With r2SCAN, we obtain for MnCoSb [P4/nmm] an enthalpy of formation of -0.17 eV/atom. Calculations on Hf6O [R-3] with r2SCAN yield an enthalpy of formation of -0.87 eV/atom. With r2SCAN, we obtain for TlSc$_2$IO$_8$ [Cmmm] an enthalpy of formation of -1.88 eV/atom. With r2SCAN, we obtain for KNb5O13 [Pbcm] an enthalpy of formation of -2.88 eV/atom. With r2SCAN, we obtain for Y$_5$Ru$_4$Pt [P4/mmm] an enthalpy of formation of -0.52 eV/atom. With r²SCAN+rVV10, we obtain for YBiBr$_6$ [C2] an enthalpy of formation of -1.47 eV/atom. Calculations on monoclinic NpIBr6 [C2/m] with r²SCAN+rVV10 yield an enthalpy of formation of -0.96 eV/atom. With r2SCAN, we obtain for LaCo2Ga3 [Cmcm] an enthalpy of formation of -0.44 eV/atom. With r2SCAN, we obtain for LiInMo$_2$O$_8$ (lithium indium molybdate) [C2/c] an enthalpy of formation of -2.13 eV/atom. Calculations on Sr$_6$As$_2$NS [P2$_1$/c] with r²SCAN+rVV10 yield an enthalpy of formation of -1.33 eV/atom. With r²SCAN+U, we obtain for NaMn$_2$Cl$_6$ [C2/m] an enthalpy of formation of -1.56 eV/atom. With r2SCAN, we obtain for CsRb$_2$Np$_3$O$_{12}$ [R$\bar{3}$m] an enthalpy of formation of -2.59 eV/atom. With r2SCAN, we obtain for Mg2ZrAg [P4/mmm] an enthalpy of formation of -0.07 eV/atom. Calculations on ZnVF$_6$ [C2/m] with r²SCAN+U yield an enthalpy of formation of -2.86 eV/atom. With r2SCAN, we obtain for La4CoSn8 [Pmm2] an enthalpy of formation of -0.65 eV/atom. Calculations on La2RhSn3 [Cm] with r2SCAN yield an enthalpy of formation of -0.78 eV/atom.